Calculated properties

We ran DFT (r2SCAN) on Ti₃₅Nb (#187) and found that its volume is 17 Å³/atom.
When ternary skutterudite Rh2Ge3Se3 (R-3) is calculated with r2SCAN+rVV10, the volume is 20 Å³/atom.